| Crystal | Case | Theory | Remark | Barrier to hop into a neighbouring Hf vacancy [eV] |
|---|---|---|---|---|
| Pt at an Hf site in a-Hf41Si11N48 | averaged over the different sites | RPBE on r²SCAN geometries | not checked against measurements; a learned potential made the glass; some hops don't start from their lowest state; some hops end in hardly any well; sites were chosen for an easy hop of the host's atom | 1.34 |